Calculations on Nb4AlB [P4/mcc] with GGA-PBEsol yield a lowest zone-center optical phonon frequency (negative if imaginary) of 78.06 cm^-1.
Calculations on W_{Sc} in Sc2NbSi2 [P4/mbm] (1 in every 12 substituted) with GGA-PBEsol yield a substitutional energy of 0.80 eV.
With r²SCAN, we obtain for NbV7B8 [C2] a density ρ of 5.979 g/cm^3, a mean nearest-neighbor separation of 2.026 Å, an a-axis lattice constant of 4.275 Å, a length of lattice vector b of 16.29 Å, a lattice parameter c of 4.275 Å and a conventional unit-cell parameter β of 90.12 deg.
With BEEF-vdW, we obtain for a neutral Mg vacancy in Na2MgZrSe4 [P2/m] (32-atom cell, from the pure elements) (remark: doubtful: it includes the strain energy of another functional's geometry) an E_form of 4.26 eV.